| formula | space group | theory | result |
|---|---|---|---|
| calcium tin sulfide (CaSnS₃) | Pnma | r2SCAN | E_f -1.22 eV/atom |
| Ba2AgZn | Amm2 | r2SCAN | ρλ along the worst axis 32.9 ×10⁻¹⁶ Ω m² |
| lanthanum gold tin germanide (La₂Au₃SnGe₄) | P4̄m2 | r2SCAN | minimum Au–Ge interatomic distance 2.49 angstrom; minimum Sn–Ge interatomic distance 2.73 angstrom; minimum La–Ge interatomic distance 3.36 angstrom |
| As4 Cu3 H2 K4 O16 | P2₁/c | r2SCAN | electron DOS mass m_de 14 m_e; N_c at room temperature 1.3e+21 cm⁻³; energy of the next same-spin conduction band above the lowest conduction band 0.04 eV; hole mass 37 m_e; hole density-of-states effective mass 12 m_e; valence band effective density of states N_v at room temperature 1.1e+21 cm⁻³ |
| nickel cobalt bromide (Ni₂CoBr₆) | C2/m | r2SCAN+U+rVV10 | magnetization M 0.00 μB/atom |
| thulium ruthenium boride (TmRu₃B₂) | P6/mmm | r2SCAN | modulus of the boron nuclear quadrupole coupling e²Qq/h 0.178 MHz; highest ν_NQR(B) 0.089 MHz |
| tantalum vanadium nitride (TaV₂N) | C2/m | r2SCAN | E_f -0.84 eV/atom |
| intermetallic Y₆MgAg₅ | Immm | r2SCAN | hyperbolic bandwidth 0.00 eV; mean imaginary part of the interband dielectric function from 800 to 2500 nm 31 |
| Cl6 Cu1 K1 Sb1 | P1 | HSE06 | calculated energy band gap 2.40 eV |
| intermetallic Ca₄PtAu₂ | R3̄m | r2SCAN | bare conduction-electron plasma energy E_p 3.33 eV; position of the lowest plasmon resonance 2.44 eV; transparency bandwidth above the plasmon resonance 0.00 eV; LSPR quality factor −ε′/ε″ (λ = 633 nm) 1.3; absorptance averaged over the solar spectrum in the opaque limit 35 %; T_lum (film thickness 10 nm) 61 % |
| TaPd5Zn | P4/mmm | r2SCAN | minimum Pd–Zn interatomic distance 2.53 angstrom; shortest Pd–Pd distance 2.74 angstrom; minimum Ta–Pd interatomic distance 2.74 angstrom |
| sodium iron aluminum oxide (Na₂FeAlO₄) | P2/m | r2SCAN+U shifted to the HSE06 gap | refractive index extrapolated to infinite wavelength 1.84; high-frequency dielectric constant ε_∞ 3.38; n at 589 nm 1.88; birefringence Δn at long wavelengths 0.136; birefringence value (Δn) at λ = 589 nm 0.159; Abbe value 24 |